First-principles data

Calculations on the reaction AlCl3* + CuI* → AlCl3I* + Cu* on Al-terminated θ-CuAl2(001) with harmonic transition-state theory on r²SCAN+rVV10//rev-vdW-DF2 (remark: the same calculation in rev-vdW-DF2 missed its lab check on barriers; the surface itself rearranges) yield a log10 k_b (s⁻¹ per site, unit coverages) at 300 °C of 8.6.
With LAK on r²SCAN geometries, we obtain for an In atom (neighbours O at 2.04, 2.11, 2.18 and 2.28 Å; H at 1.84 Å; nearest metal Zn at 3.28 Å; 1.84 Å from the defect) at an O vacancy holding one H (charge +1; as H on metal; the missing O was bonded to 2 In, 1 Ga and 1 Zn; nearest metals In at 2.0 Å, In at 2.2 Å, Zn at 2.5 Å, Ga at 2.8 Å and Zn at 3.6 Å) in amorphous mixed oxide of indium, gallium and zinc in the atomic proportions 5:1:3 (remark: such values missed their lab check, which had only other elements; a learned potential made the glass; the structure isn't a minimum in HSE06) a quadrupole coupling constant C_Q of ¹¹⁵In of -202 MHz and an EFG asymmetry parameter η of 0.48.
Calculations on the gas-phase dissociative electron attachment e⁻ + GeH3(NEt2) → GeH2(NEt2) + H⁻ with B2GP-PLYP-D3(BJ)//ωB97X-D3(BJ) (remark: not checked against measurements) yield a thermochemical threshold E_th(0 K) of 2.76 eV.
Calculations on interstitial Ta in monoclinic HfO2 (P2_1/c, #14) (net spin 1 μB at charge -2 and 0 μB at charge -3) with DFT (r2SCAN) (remark: one charge is never the lowest (negative U); the carrier changes its orbital on the way; one charge would lose its carrier to a band; such barriers missed their lab check, and real ones can be far lower) yield a classical electron trapping barrier from configuration-coordinate potential energy curves, defect charge -2 before capture of 0.31 eV.
With DFT (r2SCAN), we obtain for V_O near the interface of an amorphous Al2O3 layer on bixbyite In2O3(001) (5.2 Å into the amorphous Al2O3 from interface 1, total charge +1, reaction: H in the O vacancy → the vacancy + H on a nearby anion) (remark: one path at one site in one model; may include a change elsewhere in the stack; the products have a lower arrangement; only H's modes are counted; not checked against measurements) a ΔZPE of the forward barrier for H of -0.090 eV, a ΔE_ZPE‡ (forward, D) of -0.064 eV, a ZPE correction to the reverse activation energy (H) of -0.140 eV, a ΔZPE of the reverse barrier with deuterium of -0.099 eV, a reaction-energy shift from zero-point motion for ¹H of 0.050 eV and a ZPE correction to the reaction energy (D) of 0.035 eV.
With DFT (PBEsol), we obtain for polar orthorhombic (Pca21) Hf0.5Zr0.5O2 with Al on 6.25% of the cation sites and compensating vacancies on 1.56% of the O sites ((111) film at -1% biaxial strain, one quasi-random Hf15Zr15Al2O63 cell) (remark: not checked against measurements) a mean static dielectric constant at fixed strain of 26.9, a through-thickness static dielectric constant at fixed strain of 28.1, a mean high-frequency relative permittivity of 5.21, a static relative permittivity ε_r along the long axis a at constant strain of 20.8, an ε_b at fixed strain (static) of 26.5 and a κ along the polar axis c (static, fixed strain) of 33.4.
Calculations on an Al dopant on a Ge site adjacent to interstitial H in rutile GeO2 (charge 0, atom: O with 2 Ge at 1.86 to 1.87 Å and 1 Al at 1.88 Å, 1.9 Å from the defect) with DFT (r2SCAN) yield a ground-state Bader charge of O of -1.39 e and a change in O Bader charge relative to the perfect crystal of -0.10 e.
Calculations on an N atom (in C2CoNO3; bonded to O and Co, and to Ru of the surface) of reacted Co(CO)3(NO) (split into C2CoNO3 (on Al and Ru) and CO (on Ru)) on clean RuAl(110) (coverage 1.00 per nm²) with r²SCAN ΔSCF on r²SCAN+rVV10 geometries (remark: its lab check passed, but had no case like this; other products may be lower) yield an E_B(N 1s) (E_F = 0, calibrated to one experimental line) of 399.97 eV.
Calculations on a C dopant on a B site adjacent to interstitial H in zinc-blende BN (in its lowest form at each charge) with hybrid DFT (HSE06) (remark: not checked against measurements) yield a lowest principal value of the elastic dipole tensor for q = +1, E_F = E_VBM (positive = expansive) of 0.3 eV, an intermediate principal component of the defect elastic dipole in charge state +1, Fermi energy at the valence-band maximum, positive for a defect that expands the host of 0.3 eV and a P_max(q = +1, E_F = E_VBM), largest eigenvalue of the elastic dipole tensor (positive = expansion) of 30.9 eV.
With hybrid DFT (HSE06), we obtain for a N-on-Al antisite defect in wurtzite AlN (charge -1, spin 1/2, about Cs symmetry, nucleus: N with 4 Al at 1.80 to 2.22 Å, 2.7 Å from the atom with the most spin) a net p-electron spin within the atom's projector augmented-wave sphere of 0.017 electrons.
Calculations on the gas-phase ligand exchange IrCp(CO)2 + Al(CH3)3 → Ir(CH3)(CO)2 + Al(CH3)2Cp with ωB97X-D3(BJ) yield an entropy of reaction at 298 K and 1 bar of 25.1 J/(mol K) and a zero-point energy correction to the reaction enthalpy of -1.7 kJ/mol.
Calculations on the removal of one surface atom as SiI(g) on Si0.5Ge0.5(100)(2×1) with one H per dimer atom, after H-to-I exchange of 6.5 H/nm² (1.23 nm² cell) with r²SCAN+rVV10 (remark: not checked against measurements; an upper bound; one random arrangement of the alloy) yield a minimum removal energy over the sites sampled, any ligands coming from the surface of 5.37 eV.